transition-state theory on r²SCAN+rVV10 gives the reaction O-H* + O-Ni(iPr-amd)* → (O)2Ni* + HiPr-amd (later ligand exchange; following O-H* + Ni(iPr-amd)2 → O-Ni(iPr-amd)* + HiPr-amd; the grafted Ni is bonded to one O of the surface; iPr-amd = N,N'-diisopropylacetamidinato) on OH-terminated amorphous SiO2 (4.1 OH/nm²) (surface cell area 1.45 nm²) (remark: this method missed its lab check on barriers; may be largely strain; one patch of a glass that a learned potential made; the products lie above the transition state) a log₁₀ of the first-order rate constant for barrier crossing at 100 °C, in s⁻¹ of 11.1, a log₁₀ of the first-order rate constant for barrier crossing at 200 °C, in s⁻¹ of 11.4, a log₁₀ of the first-order rate constant for barrier crossing at 300 °C, in s⁻¹ of 11.6 and a log₁₀ of the first-order rate constant for barrier crossing at 400 °C, in s⁻¹ of 11.8.
transition-state theory on HSE06-D3(BJ)//r²SCAN+rVV10 gives the etch step (*Si)SiF3 + Cl(g) → *Si• + SiClF3(g) (Cl• breaking the last Si-Si back bond; once the site has reacted with 2 F2) on Si(100)-(2×1), with one F on each dimer atom (1.18 nm² cell) (remark: this method missed its lab check on barriers; a barrierless path may exist; its electronic state is in doubt; semilocal DFT tends to lower or remove radicals' barriers) a log10 of the first-order rate constant in s⁻¹ for reaction of the adsorbed reactant at 25 °C of 5.7.
transition-state theory on r²SCAN+rVV10 predicts that the reaction Ga(CH3)2* → GaCH3* + CH3* (decomposition of an adsorbed fragment; the group's CH3 moves to a surface In atom that is bonded to its site, and its Ga atom bonds to a surface P atom that is two bonds from its site) at two bonded surface atoms (In-CH3 and P-Ga(CH3)2) on otherwise adsorbate-free InP(110) surface (surface cell area 1.47 nm²) (remark: this method missed its lab check on barriers) has a log₁₀ of the first-order rate constant for barrier crossing at 400 °C, in s⁻¹ of 6.9, a log₁₀ of the first-order rate constant for barrier crossing at 550 °C, in s⁻¹ of 8.0 and a log₁₀ of the first-order rate constant for barrier crossing at 700 °C, in s⁻¹ of 8.7.
transition-state theory on HSE06-D3(BJ)//r²SCAN+rVV10 predicts that the reaction SiCl3* + H* → SiCl2* + HCl(g) (elimination from an adsorbed fragment; the group's Cl leaves with the other site's H) at two bonded surface atoms (Ge-SiCl3 and Ge-H) on Ge(110) surface with all other surface sites capped by H (surface cell area 1.36 nm²) (remark: not checked against measurements; a state with two lone dangling bonds may have a lower, spin-polarized form) has a log₁₀ of the first-order rate constant for barrier crossing at 300 °C, in s⁻¹ of -8.7, a log₁₀ of the first-order rate constant for barrier crossing at 400 °C, in s⁻¹ of -5.4 and a log₁₀ of the first-order rate constant for barrier crossing at 500 °C, in s⁻¹ of -3.0.
transition-state theory on HSE06-D3(BJ)//r²SCAN+rVV10 predicts that the reaction O-H* + TiCl4 → O-TiCl3* + HCl (first ligand exchange) on hydroxylated bixbyite Y2O3(111), with 3.1 bridging OH per nm² (1.94 nm² cell) (remark: r2SCAN+rVV10 missed its lab check on barriers; a lower path may exist; the products lie above the transition state) has a log₁₀ of the first-order rate constant for reaction from the adsorbed state, in s⁻¹, at 100 °C of 3.2, a log₁₀ of the first-order rate constant for reaction from the adsorbed state, in s⁻¹, at 200 °C of 5.2, a log₁₀ of the first-order rate constant for reaction from the adsorbed state, in s⁻¹, at 300 °C of 6.5 and a log₁₀ of the first-order rate constant for reaction from the adsorbed state, in s⁻¹, at 400 °C of 7.4.
transition-state theory on rev-vdW-DF2//r²SCAN+rVV10 predicts that the reaction Mg(C5H5)2(g) → MgC5H5* + C5H5* (dissociative adsorption; MgC5H5 goes to the N atom and C5H5 to the In atom) at two top atoms that face each other across a trough (bare In and bare N) on clean InN (11-20) facet (surface cell area 1.40 nm²) (remark: r2SCAN+rVV10 missed its lab check on barriers; a higher saddle may lie on the way; a lower path may exist; the saddle may be that of another motion) has a log₁₀ of the first-order rate constant for reaction from the adsorbed state, in s⁻¹, at 400 °C of 3.8, a log₁₀ of the first-order rate constant for reaction from the adsorbed state, in s⁻¹, at 550 °C of 5.4 and a log₁₀ of the first-order rate constant for reaction from the adsorbed state, in s⁻¹, at 700 °C of 6.6.
transition-state theory on RPBE//r²SCAN+rVV10 gives the reaction AsH2* → AsH* + H* (decomposition of an adsorbed fragment; the group's H moves to a surface Ge atom that is two bonds from its site, and its As atom bonds to a surface Ge atom that is two bonds from its site) at the two atoms of one dimer (Ge-AsH2 and Ge-H) on (001)-(2×1) surface of Si with a Ge surface layer one atom thick, clean away from the reaction site (surface cell area 2.36 nm²) (remark: r2SCAN+rVV10 missed its lab check on barriers; a bare dimer is flat rather than buckled in some state; a spin crossing wasn't calculated; a state with two lone dangling bonds may have a lower, spin-polarized form; its electronic state is in doubt) a log₁₀ of the first-order rate constant for barrier crossing at 400 °C, in s⁻¹ of 5.5, a log₁₀ of the first-order rate constant for barrier crossing at 600 °C, in s⁻¹ of 7.2, a log₁₀ of the first-order rate constant for barrier crossing at 800 °C, in s⁻¹ of 8.2 and a log₁₀ of the first-order rate constant for barrier crossing at 1000 °C, in s⁻¹ of 8.9.
transition-state theory on ωB97M-V//r²SCAN+rVV10 predicts that the reaction OH* + HCOOH → O2CH* + H2O (surface group's replacement) on hydroxylated rutile SnO2(110) with 4.7 terminal OH and 4.7 bridging OH per nm² (surface cell area 1.29 nm²) (remark: not checked against measurements; sensitive to the slab's thickness) has a log₁₀ of the first-order rate constant for reaction from the adsorbed state, in s⁻¹, at 300 °C of 2.4 and a log₁₀ of the first-order rate constant for reaction from the adsorbed state, in s⁻¹, at 400 °C of 3.9.
transition-state theory on RPBE//r²SCAN+rVV10 predicts that the reaction CH3* + H* → CH4(g) (recombinative desorption) at neighbouring atoms of two dimers in one row (Ge-CH3 and Sn-H) on clean Ge(001)-(2×1) apart from the reaction site (surface cell area 2.56 nm²) (remark: r2SCAN+rVV10 missed its lab check on barriers) has a log₁₀ of the first-order rate constant for barrier crossing at 300 °C, in s⁻¹ of -5.4, a log₁₀ of the first-order rate constant for barrier crossing at 400 °C, in s⁻¹ of -2.7 and a log₁₀ of the first-order rate constant for barrier crossing at 500 °C, in s⁻¹ of -0.6.
transition-state theory on HSE06-D3(BJ)//r²SCAN+rVV10 gives the reaction O-H* + TiCl4 → O-TiCl3* + HCl (first ligand exchange) on hydroxylated m-HfO2(001) (7.6 bridging OH nm⁻²) (1.06 nm² surface cell) (remark: r2SCAN+rVV10 missed its lab check on barriers; a lower path may exist) a log10 of the first-order rate constant in s⁻¹ for barrier crossing from the adsorbed state at 100 °C of -7.8, a log10 of the first-order rate constant in s⁻¹ for barrier crossing from the adsorbed state at 200 °C of -3.3, a log10 of the first-order rate constant in s⁻¹ for barrier crossing from the adsorbed state at 300 °C of -0.4 and a log10 of the first-order rate constant in s⁻¹ for barrier crossing from the adsorbed state at 400 °C of 1.6.
transition-state theory on ωB97M-V//r²SCAN+rVV10 predicts that the reaction O-H* + O-AlMeCl* → (O)2AlCl* + CH4 (later ligand exchange; following O-H* + AlMe2Cl → O-AlMeCl* + CH4; the grafted Al is bonded to one O and two OH of the surface) on OH-terminated amorphous Ta2O5 (4.7 OH/nm²) (surface cell area 1.27 nm²) (remark: r2SCAN+rVV10 missed its lab check on barriers; one patch of a glass that a learned potential made) has a log₁₀ of the first-order rate constant for barrier crossing at 100 °C, in s⁻¹ of 0.7, a log₁₀ of the first-order rate constant for barrier crossing at 200 °C, in s⁻¹ of 3.1, a log₁₀ of the first-order rate constant for barrier crossing at 300 °C, in s⁻¹ of 4.6 and a log₁₀ of the first-order rate constant for barrier crossing at 400 °C, in s⁻¹ of 5.7.
transition-state theory on rev-vdW-DF2//r²SCAN+rVV10 gives the etch step (*N)(*O)2Si(OH) + H2O(g) + H2O(g) → (*O)2Si(OH)2 + *NH + H2O(g) (H2O breaking the Si-N back bond, with a second H2O as the proton's relay) on amorphous Si2N2O with NH2, OH and NH surface densities of 1.7, 3.4 and 3.4 nm⁻², respectively (scission of the 1.71 Å bond at the Si with starting bonds Si-O 1.62, 1.63, 1.63 Å and Si-N 1.71 Å, in-plane cell area 1.18 nm²) (remark: r2SCAN+rVV10 missed its lab check on barriers; a higher saddle may lie on the way; a lower path may exist; its edge-sharing tetrahedra may be unusually reactive; one patch of a glass that a learned potential made; one site of one small amorphous model; the surface is metastable, as it has a lower form) a base-10 logarithm of the first-order rate constant in s⁻¹ for reaction of the adsorbed reactant at 25 °C of -17.3, a base-10 logarithm of the first-order rate constant in s⁻¹ for reaction of the adsorbed reactant at 250 °C of -5.1 and a base-10 logarithm of the first-order rate constant in s⁻¹ for reaction of the adsorbed reactant at 600 °C of 1.3.
transition-state theory on r²SCAN+rVV10 gives the reaction NH3 → NH2* + H* (dissociative adsorption) on adsorbate-free Ti(0001) (surface cell area 1.19 nm²) (remark: this method missed its lab check on barriers; r2SCAN+rVV10's magnetism here may be an artefact) a log₁₀ of the first-order rate constant for reaction from the adsorbed state, in s⁻¹, at 100 °C of 8.0, a log₁₀ of the first-order rate constant for reaction from the adsorbed state, in s⁻¹, at 200 °C of 8.8, a log₁₀ of the first-order rate constant for reaction from the adsorbed state, in s⁻¹, at 300 °C of 9.4 and a log₁₀ of the first-order rate constant for reaction from the adsorbed state, in s⁻¹, at 400 °C of 9.8.
transition-state theory on HSE06-D3(BJ)//r²SCAN+rVV10 predicts that the reaction TiCl3* → TiCl2* + Cl* (further dissociation; following TiCl4 → TiCl3* + Cl*; the grafted Ti is bonded to two O of the surface) on bare monoclinic ZrO2(-111) (1.33 nm² cell) (remark: not checked against measurements) has a log₁₀ of the first-order rate constant for barrier crossing at 100 °C, in s⁻¹ of 11.5, a log₁₀ of the first-order rate constant for barrier crossing at 200 °C, in s⁻¹ of 11.7, a log₁₀ of the first-order rate constant for barrier crossing at 300 °C, in s⁻¹ of 11.8 and a log₁₀ of the first-order rate constant for barrier crossing at 400 °C, in s⁻¹ of 11.9.
transition-state theory on r²SCAN+rVV10 predicts that the reaction N2H4 → NHNH2* + H* (dissociative adsorption) on adsorbate-free Ag(111) (surface cell area 1.15 nm²) (remark: this method missed its lab check on barriers) has a log₁₀ of the first-order rate constant for reaction from the adsorbed state, in s⁻¹, at 300 °C of -0.3 and a log₁₀ of the first-order rate constant for reaction from the adsorbed state, in s⁻¹, at 400 °C of 1.8.
transition-state theory on HSE06-D3(BJ)//r²SCAN+rVV10 gives the reaction AsH2C(CH3)3(g) + CH3* → AsHC(CH3)3* + CH4(g) (exchange with a surface group; the molecule's H atom bonds to the surface group's C atom, and the rest of the molecule stays on the surface) at a surface Ga atom on otherwise adsorbate-free GaSb(110) surface (H on an adjacent Sb, 1.58 nm² surface cell) (remark: not checked against measurements) a log₁₀ of the first-order rate constant for reaction from the adsorbed state, in s⁻¹, at 400 °C of 3.0, a log₁₀ of the first-order rate constant for reaction from the adsorbed state, in s⁻¹, at 550 °C of 4.7 and a log₁₀ of the first-order rate constant for reaction from the adsorbed state, in s⁻¹, at 700 °C of 5.9.